AlGaS3 [No. 8], (010) surface, 3.6 Å film by DFT-PBEsol → computed minimum direct energy gap 1.386 eV